First-principles data

a free pair of neutral calcium and zinc atoms (lowest electronic state found, unrestricted calculation) was studied in scalar-relativistic CCSD(T) (remark: unlike r2SCAN's), where its N↑ − N↓ at 2.2 Å separation equals 0.00 and its N↑ − N↓ at 2.4 Å separation equals 0.00.
Within scalar-relativistic ωB97M-V, a free pair of neutral helium and scandium atoms (lowest electronic state found, unrestricted calculation) (remark: unlike r2SCAN's) is found to have a N↑ − N↓ at 0.6 Å separation of 1 and a N↑ − N↓ at 0.7 Å separation of 1.
Within scalar-relativistic Hartree-Fock, a free pair of neutral nickel and niobium atoms (lowest electronic state found, unrestricted calculation) (remark: unlike r2SCAN's) is found to have a N↑ − N↓ at 1.1 Å separation of 5.
a free pair of neutral germanium and hafnium atoms (lowest electronic state found, unrestricted calculation) was studied in scalar-relativistic CCSD(T) (remark: unlike r2SCAN's), where its N↑ − N↓ at 1.3 Å separation equals 0.00.
a free pair of neutral helium and molybdenum atoms (lowest electronic state found, unrestricted calculation) was studied in scalar-relativistic ωB97M-V (remark: unlike r2SCAN's), where its N↑ − N↓ at 0.25 Å separation equals 2, its N↑ − N↓ at 0.4 Å separation equals 2, its N↑ − N↓ at 0.7 Å separation equals 0.00, its N↑ − N↓ at 0.8 Å separation equals 0.00, its N↑ − N↓ at 0.9 Å separation equals 2 and its N↑ − N↓ at 1.4 Å separation equals 4.
an isolated pair of neutral K and Kr atoms (lowest electronic state found, spin-unrestricted) was studied in scalar-relativistic r2SCAN, where its N↑ − N↓ at 0.6 Å separation equals 1, its N↑ − N↓ at 0.7 Å separation equals 1, its N↑ − N↓ at 0.8 Å separation equals 1, its N↑ − N↓ at 0.9 Å separation equals 1, its N↑ − N↓ at 1 Å separation equals 3 and its N↑ − N↓ at 1.1 Å separation equals 3.
Within scalar-relativistic r2SCAN, an isolated pair of neutral B and S atoms (lowest electronic state found, spin-unrestricted) is found to have a N↑ − N↓ at 0.3 Å separation of 1, a N↑ − N↓ at 0.35 Å separation of 1, a N↑ − N↓ at 0.4 Å separation of 1, a N↑ − N↓ at 0.45 Å separation of 1, a N↑ − N↓ at 0.5 Å separation of 1 and a N↑ − N↓ at 0.6 Å separation of 1.
an isolated pair of neutral H and B atoms (lowest electronic state found, spin-unrestricted) was studied in scalar-relativistic ωB97M-V (remark: unlike r2SCAN's), where its N↑ − N↓ at 0.2 Å separation equals 0.00.